Computed values

orthorhombic RbTiCdAs₂ (space group Cmmm), no spin / r2SCAN / density: 4.68 g/cm³ / cohesive energy: 3.11 eV/atom / states at Fermi level: 0.221 per eV per atom
hexagonal Li₆Tc₃N₆HF₂ (space group P6₃/mmc) / HSE06 / density: 4.96 g/cm³ / energy above competing phases: 18 meV/atom
Ir3Ge7 (space group Im-3m) / r2SCAN / density: 10.93 g/cm³ / energy above competing phases: 10 meV/atom / cohesive energy: 5.08 eV/atom / states at Fermi level: 0.07 per eV per atom
monoclinic Y₂Zn₂TaN₅ (space group Cm) / r2SCAN / density: 6.95 g/cm³ / energy above competing phases: 41 meV/atom
orthorhombic NbNi₃P₃ (space group Amm2) / r2SCAN+rVV10 / density: 6.74 g/cm³ / energy above competing phases: 39 meV/atom / cohesive energy: 5.26 eV/atom / states at Fermi level: 0.45 per eV per atom
monoclinic TiTeF₈ (space group P2₁/c) / r2SCAN+rVV10 / density: 3.81 g/cm³ / energy above competing phases: 27 meV/atom / cohesive energy: 4.39 eV/atom
triclinic BaTi₂PdAs₄ (space group P-1) / r2SCAN / density: 6.15 g/cm³ / energy above competing phases: 60 meV/atom / cohesive energy: 4.30 eV/atom / states at Fermi level: 0.54 per eV per atom
monoclinic CoBSe₃ (space group C2/m) / r2SCAN+rVV10 / density: 6.20 g/cm³ / cohesive energy: 4.03 eV/atom / states at Fermi level: 0.277 per eV per atom
sudburyite (palladium antimonide) (space group P6₃/mmc) / r2SCAN+rVV10 / density: 9.31 g/cm³ / cohesive energy: 4.05 eV/atom / states at Fermi level: 0.399 per eV per atom [expt.: density = 9.37 g/cm³ (sudburyite, directly measured)]
HfZrPd6 (space group R-3m) / r2SCAN / density: 11.87 g/cm³ / energy above competing phases: 16 meV/atom / cohesive energy: 5.43 eV/atom / states at Fermi level: 0.31 per eV per atom
rhombohedral SnSiF (space group R-3m) / r2SCAN+rVV10 / density: 3.83 g/cm³ / energy above competing phases: 417 meV/atom / cohesive energy: 4.06 eV/atom / states at Fermi level: 0.22 per eV per atom
triclinic V₃NiSb₅ (space group P-1) / r2SCAN+rVV10 / density: 7.29 g/cm³ / energy above competing phases: 97 meV/atom / cohesive energy: 3.91 eV/atom / states at Fermi level: 0.37 per eV per atom
orthorhombic K₃Cu₂O₅ (space group Cmmm) / r2SCAN+U / density: 2.95 g/cm³ / energy above competing phases: 151 meV/atom
monoclinic NbMoO₂ (space group Pm) / r2SCAN / density: 7.25 g/cm³ / energy above competing phases: 143 meV/atom / cohesive energy: 6.39 eV/atom / states at Fermi level: 0.40 per eV per atom
monoclinic Ti₃MoN₅ (space group C2/m) / r2SCAN / density: 5.58 g/cm³ / cohesive energy: 6.31 eV/atom / states at Fermi level: 0.23 per eV per atom
tetragonal HfO(C₂O₄) (space group I-4m2) / r2SCAN+rVV10 / density: 5.24 g/cm³ / energy above competing phases: 389 meV/atom / cohesive energy: 6.38 eV/atom